the gas-phase dissociative electron attachment e⁻ + SnF2(NH2) → SnF(NH2) + F⁻ was studied in B2GP-PLYP-D3(BJ)//ωB97X-D3(BJ) (remark: not checked against measurements), where its thermochemical threshold E_th(0 K) equals -0.52 eV.
Within transition-state theory on optB88-vdW//r2SCAN+rVV10, bis(ethylcyclopentadienyl)ruthenium adsorbed on a full inhibitor layer of ethanol (bound by EtOH + OH* → C2H5O* + H2O; 5.9 per nm²) on a-HfO2 slab with 6.7 surface OH per nm² (10 Pa gas pressure, 1.19 nm² cell) (remark: not checked against measurements; one patch of a glass that a learned potential made; with estimated vibrations) is found to have a log10(θ) at adsorption-desorption equilibrium for the intact molecule, 250 °C, reactions ignored of -4.9.
Within harmonic transition-state theory on rev-vdW-DF2, the dissociation of adsorbed CH3O into adsorbed CH3 and O on Rh(111) (remark: this method missed its lab check on barriers) is found to have a log₁₀ of the forward rate constant k_f (s⁻¹) at 200 °C of -0.5, a log₁₀ of the forward rate constant k_f (s⁻¹) at 300 °C of 1.9, a log₁₀ of the forward rate constant k_f (s⁻¹) at 400 °C of 3.6 and a log10(k_rev/s⁻¹) at 300 °C, per site at unit coverages of -1.5.
Within HSE06 ΔSCF on r2SCAN+rVV10 geometries, a surface O atom (bonded to 2 Al, and to Si of the adsorbate; accepting an H bond from O; 0.2 Å above the adsorbate-free surface's top heavy atom) beside the adsorbed product of the step O-H* + SiHCl3 → O-SiHCl2* + HCl on hydroxylated α-Al2O3(0001) (15.3 bridging OH/nm²) (areal coverage of 0.73 per square nanometer) (remark: its lab check passed, but had no case like this; the product may have lower forms) is found to have an O 1s binding energy (referenced to the vacuum level of the adsorbate-free surface, calibrated to one measured line) of 535.32 eV and an O 1s relative binding energy (substrate line set to zero) of 1.16 eV.
A C atom (in a molecule with no bond to the surface; bonded to 3 H and O; one of 3 alike) of intact adsorbed SiPh(OMe)3 on OH-terminated α-cristobalite SiO2(101) bearing 4.9 single Si–OH groups per square nanometer (areal coverage of 0.61 per square nanometer) was studied in r2SCAN ΔSCF on r2SCAN+rVV10 geometries (remark: not checked against measurements), where its core-level C 1s binding-energy shift (relative to C bonded to 3 H and O in gaseous SiPh(OMe)3) equals 0.35 eV, its initial-state part of the C 1s shift (relative to C bonded to 3 H and O in gaseous SiPh(OMe)3) equals 1.16 eV and its final-state (screening) part of the C 1s shift (relative to C bonded to 3 H and O in gaseous SiPh(OMe)3) equals -0.81 eV.
an O vacancy with added 2 H near the interface of amorphous Al2O3 on amorphous In3GaZn2O8 (0.4 Å into the amorphous In3GaZn2O8 from interface 1) was studied in TASK (remark: one site in one model; the glass itself may hold the carrier; the passivant doesn't stay bonded at the defect; the same calculation in HSE06 missed its lab check), where its +4/+2 CTL referenced to the VBM of amorphous In3GaZn2O8 equals 1.18 eV.
Within LAK ΔSCF on r2SCAN geometries, an O atom (neighbours Ga at 1.83 Å (which has 4 O), In at 2.03 Å (5 O), In at 2.26 Å (5 O); 2.41 Å from the defect) at interstitial H (charge -1; as H on metal; nearest metals Ga at 1.8 Å, In at 1.9 Å, Ga at 2.8 Å, In at 3.1 Å and In at 3.3 Å) in In-Ga-Zn oxide (amorphous, 2:2:1 metal atomic ratio) (remark: not checked against measurements; a learned potential made the glass; usually not the lowest form at this charge; without the cell's charged background, about 0.2 eV higher per unit of positive charge) is found to have an O 1s core-level shift (CLS) from the mean O binding energy in the pristine film of -0.91 eV.
gaseous NiCl(NH2) (name: amidochloronickel) was studied in ωB97X-D3(BJ), where its Hirshfeld charge of the nickel atom equals 0.42 e, its Hirshfeld charge of the chlorine atom equals -0.32 e, its Hirshfeld charge of the amido ligand equals -0.10 e, its integrated spin density on the Ni atom (Hirshfeld partitioning) equals 1.62, its integrated spin density on the Cl atom (Hirshfeld partitioning) equals 0.07 and its Hirshfeld spin population of the amido group equals 0.32.
wurtzite-type GaN with zinc substituted on 8.33% and hafnium on 8.33% of the cation sites ((0001) film, -2% biaxial strain, one Ga40Zn4Hf4N48 SQS) was studied in r2SCAN+rVV10 (remark: not checked against measurements), where its lattice constant a equals 3.156 angstrom and its c-axis lattice parameter equals 5.258 angstrom.
Within HSE06 on r2SCAN geometries, an O atom (bonded to 3 In; to 3 In and 1 Ga without the defect; 3.22 Å from the defect) at an O vacancy holding two H (charge +2; as one H on metal and a hydroxyl; the missing O was bonded to 3 In and 1 Zn; nearest metals In at 2.1 Å, In at 2.1 Å, In at 2.6 Å, Zn at 2.7 Å and In at 3.6 Å) in amorphous In-Ga-Zn oxide (In:Ga:Zn = 5:1:3) (remark: such values missed their lab check; a learned potential made the glass; includes a lasting rearrangement of the glass) is found to have a C_Q(¹⁷O) of 2.69 MHz.
Na at the Mo position in 3R-MoS2 was studied in DD-RSH-CAM, where its zero-phonon transition energy for hole capture by the q = -2 defect equals 0.76 eV, its E_rel (h⁺ capture at q = -2) equals 0.03 eV, its PL peak position for radiative hole capture by the -2 charge state equals 0.73 eV and its spectral width of the emission at room temperature (h⁺ capture, initial q = -2) equals 0.10 eV.
Within HSE06 on r2SCAN geometries, an O atom (bonded to 2 In and 1 Ga at 1.84 to 2.10 Å) in In-Ga-Zn oxide (amorphous, 3:1:1 metal atomic ratio) (pristine, quenched model 1) (remark: such values missed their lab check; a learned potential made the glass) is found to have a C_Q(¹⁷O) of 5.78 MHz.
Within B2GP-PLYP-D3(BJ)//ωB97X-D3(BJ), the gas-phase dissociative electron attachment e⁻ + HfF4(py) → HfF3(py)⁻ (rearranged) + F (py: pyridine) (remark: not checked against measurements) is found to have a thermochemical threshold E_th(0 K) of 5.08 eV.
Within HSE06-D3(BJ)//r2SCAN+rVV10, the reaction O-H* + Si(OEt)4 → O-Si(OEt)3* + EtOH (first ligand exchange) on amorphous InGaZnO4 with an areal OH density of 6.9 groups/nm² (1.16 nm² surface cell) (remark: r2SCAN+rVV10 missed its lab check on barriers; one patch of a glass that a learned potential made) is found to have a relative energy of the transition state (zero = separated reactants) of -0.64 eV, a reverse barrier from the adsorbed products of 1.29 eV and an overall reaction barrier, maximum energy rise from any state to a subsequent state, including product desorption of 0.77 eV.
Within RPBE, Al [Fm-3m] (in tension along [100], other stresses relaxed) (remark: past the first instability in r2SCAN) is found to have a true stress at 35% elongation of 11.9 GPa, a true stress at 37.5% elongation of 11.9 GPa, a true stress at 40% elongation of 11.8 GPa and a true stress at 42.5% elongation of 11.6 GPa.
The initial uptake of isopropoxodimethylaluminium after the inhibitor bis(dimethylamino)dimethylsilane (100 Pa; a full layer wherever it stays) on clean Ru(0001) vs. amorphous Al2O3 with 7.2 OH/nm² (gas-phase precursor at a pressure of 10 Pa) was studied in transition-state theory on optB88-vdW//r2SCAN+rVV10 (no better than guessing on published processes) (remark: r2SCAN+rVV10 missed its lab check on sticking probabilities; first steps on ideal surfaces, not a film's selectivity; one patch of a glass that a learned potential made; the limits are for a further step that takes 1 s or no time; the slab has a lower form; this approach missed its lab check on selectivity; uptake on Ru(0001) is rough), where its lower bound on the base-10 logarithm of the uptake rate on Ru(0001) relative to Al2O3 at 150 °C equals -8.5 and its upper limit of the log10 uptake-rate ratio Ru(0001)/Al2O3 at 150 °C equals -1.3.
A Ga atom (bonded to 4 O at 1.81 to 1.98 Å) in In-Ga-Zn oxide (amorphous, 1:1:4 metal atomic ratio) (pristine, quenched model 2) was studied in LAK on r2SCAN geometries (remark: such values missed their lab check; a learned potential made the glass; the sign means little, as η is near 1), where its gallium-71 quadrupolar coupling C_Q equals -23.7 MHz.
The reaction Si-N + H2 → Si-H + H-N of one molecule with one Si-N bond in amorphous SiCN:H with a hydrogen content of 39 at.% (simulation cell Si36N22C28H54) (at one 1.73 Å bond picked as typical, with the attacked Si bonded to 2 N and 2 C, and the leaving N to 1 H and 2 Si at angles of 121° and 123° to the bond, at the transition state) was studied in r2SCAN+rVV10 (remark: the glass is a bond-switching model), where its Bader charge on Si at the site of attack equals 2.88 e, its Bader charge on the leaving N atom equals -1.78 e, its atoms-in-molecules (AIM) net charge of the molecule's attacking hydrogen equals -0.58 e and its net Bader charge on the transferring H equals 0.42 e.
Within ωB97M-V//ωB97X-D3(BJ), the gas-phase dissociation of the loosely bound Ni(CO)3(NH3)⁻ complex into Ni(CO)3⁻ and NH3 (remark: not checked against measurements) is found to have an energy of dissociation at 0 K of 0.21 eV.
Ge–H bond cleavage by F⁻ in the germanium cluster model Ge(GeH3)(OH)2–H in aqueous solution (associative pathway, 3 additional explicit waters, etchant concentration 1 mol/L) was studied in r2SCAN-D4/SMD//B3LYP-D4 (remark: this method missed its lab check; the change with temperature is unreliable; ωB97M-V's barriers for Ge and SiGe are far above those from measured etch rates), where its per-bond log10 TST rate (rate in s⁻¹) for 1 M etchant at T = 80 °C equals -7.0.
Within scalar-relativistic r2SCAN, the Li–Co pair (neutral atoms, isolated) (lowest state found, referenced to the free atoms) (remark: not checked against measurements) is found to have an interaction energy at a separation of 0.07 Å of 10047.2 eV, an interaction energy at a separation of 0.1 Å of 5904.1 eV, an interaction energy at a separation of 0.125 Å of 4138.8 eV, an interaction energy at a separation of 0.15 Å of 3041.3 eV, an interaction energy at a separation of 0.2 Å of 1771.7 eV and an interaction energy at a separation of 0.25 Å of 1094.1 eV.
Within r2SCAN+rVV10, the reaction Al (adatom) + Ge (top layer) → Al (top layer) + Ge (adatom) (incorporation of an adatom) on clean Si(001)-(2×1) surface with Ge as the topmost atomic layer (2.36 nm² surface cell) (remark: includes a rearrangement of the surface) is found to have a mean adatom–host bond distance for aluminum of 2.59 angstrom.
A Ga atom (bonded to 4 O at 1.79 to 1.87 Å) in amorphous In-Ga-Zn oxide (In:Ga:Zn = 1:3:6) (defect-free, quenched sample 2) was studied in r2SCAN meta-GGA (remark: such values missed their lab check; a learned potential made the glass), where its gallium-71 quadrupolar coupling C_Q equals -17.5 MHz and its asymmetry parameter of the nuclear quadrupole interaction equals 0.37.
The etch step *RuO + *Cl → RuOCl(g) (the Ru is an adatom, and takes Cl from the terrace) on Ru(0001) with a terrace Cl density of 4.0 per nm² (1.01 nm² surface cell) was studied in rev-vdW-DF2//r2SCAN+rVV10 (remark: not checked against measurements; a structure isn't fully relaxed; its electronic state is in doubt; the open-shell product is less sure), where its reaction energy including product desorption equals 5.21 eV and its product desorption energy, starting from its lowest-energy adsorption mode found equals 5.66 eV.